DFT results

formula & space group & system & theory & remark & result \\
\hline
Y3SnC & Pm-3m & - & r²SCAN & - & lattice constant a 4.887 Å; crystal density 5.654 g/cm^3; ⟨d$_{NN}$⟩ 2.646 Å; average distance between Sn and its 12 nearest neighbours 3.456 Å \\
Zn$_5$Sc & No. 216 & - & GGA-PBEsol & without LO-TO splitting & maximum zone-center phonon frequency (no LO-TO splitting) 294 cm^-1 \\
PbTe3 & P4/mmm & - & GGA-PBEsol & - & average volume per atom 32.4 Å3/atom \\
InAlBAs3 & P3m1 & - & MACE-MPA-0 (machine-learned potential) & - & bulk modulus K 69 GPa \\
Sn$_4$Cu$_2$In & No. 166 & in the AgCu$_2$Sn$_4$ lattice & r²SCAN & - & min. optical phonon freq. at Γ (imag. as negative) 60.97 cm^-1 \\
Ir3Ga2Al & P4/mmm & +1.5% biaxial strain in the (001) plane, other dimensions held & GGA-PBEsol & doubtful: the average over energy may be far from the value at the Fermi level itself, and can even change the other way & DOS near E$_F$ (about ±0.2 eV) 0.436 states/eV per atom \\
Al$_4$CuIr$_2$Pt & No. 99 & - & GGA-PBEsol & without LO-TO splitting & maximum zone-center phonon frequency (no LO-TO splitting) 409 cm^-1 \\
RbGeP & No. 160 & - & HSE & - & calculated E$_{gap}$ 1.25 eV \\
SnPb$_7$Te$_8$ & No. 225 & - & r²SCAN & - & average volume per atom 34.6 Å3/atom \\
Al$_3$Ti$_2$Hf$_2$ & No. 191 & - & PET-OMat-S (machine-learned potential) & - & formation energy -0.25 eV atom⁻¹ \\
CdZn5S4Te2 & Cm & - & HSE & - & average distance from the Cd site to its 4 nearest neighbors 2.547 Å \\
AgSF$_6$ & No. 225 & - & rSCAN & - & DOS near E$_F$ (about ±0.2 eV) 0.186 states/eV per atom \\